First-principles data

formula & symmetry & observed & theory & result \\
\hline
HgSiSe$_{3}$ & P2$_{1}$ & - & r²SCAN+rVV10 & total magnetic moment per atom 0.0 μB per atom \\
Hf$_{4}$H$_{3}$ & R$\bar{3}$m & - & DFT (r2SCAN) & calculated density 12.39 g/cm^3; formation energy with respect to competing phases 44 meV per atom; atomisation energy per atom 4.97 eV atom⁻¹; D(E$_{F}$) 0.34 per eV per atom \\
K$_{2}$ZnTe$_{2}$ & Ibam & - & Boltzmann equation in r²SCAN+rVV10 & average κ$_{L}$ at 300 K (BTE, r2SCAN) 1.11 W/(m·K); lattice thermal conductivity along the least conductive direction at 300 K (BTE, r2SCAN) 0.76 W/(m·K); coherence fraction κ$_{C}$/(κ$_{P}$ + κ$_{C}$) at 300 K in vdW-corrected r2SCAN 8 %; mode-averaged phonon linewidth normalized by frequency at 300 K in r2SCAN with van der Waals corrections 3.2 %; ratio of largest to smallest principal lattice thermal conductivity at 300 K from the phonon Boltzmann equation at the r²SCAN level 2.14 \\
MgAl$_{2}$Te$_{4}$ & R$\bar{3}$m & - & an independent-particle absorption spectrum (r²SCAN+rVV10, shifted to HSE06's gap) & optical birefringence at 589 nm 0.244; n(589 nm) 2.90; calculated optical absorption edge minus bandgap 0.39 eV \\
PtHgCd & Pmmm & - & DFT (r2SCAN) & volume per atom 22 A^3/atom \\
YScCF$_{2}$ & P3m1 & - & r²SCAN+rVV10 & calculated density 4.64 g/cm^3; formation energy with respect to competing phases 62 meV per atom; atomisation energy per atom 6.31 eV atom⁻¹ \\
InSnTe2 & R-3m & - & DFT (r2SCAN) & calculated band gap 0.0 eV \\
ordered Hg$_{0.5}$Cd$_{0.5}$O & C2/m & - & r²SCAN, of the electrons alone & birefringence Δn 0.369; index of refraction 2.309 \\
MoTe2O7 & Pmn21 & - & r²SCAN+rVV10 & calculated density 4.98 g/cm^3; atomisation energy per atom 4.57 eV atom⁻¹ \\
Li2GeSiO5 & P1 & - & r²SCAN+rVV10 & ΔH$_{f}$ -2.4 eV atom⁻¹ \\
huntite CaMg$_{3}$(CO$_{3}$)$_{4}$ & - & density = 2.88 g/cm³ (huntite, 299 K, X-ray) & DFT (r2SCAN) & calculated density 2.89 g/cm^3; formation energy with respect to competing phases 5 meV per atom; atomisation energy per atom 5.85 eV atom⁻¹ \\
Cs$_{4}$AgGaTe$_{4}$ & I222 & - & hybrid DFT (HSE06) & calculated band gap 2.5 eV \\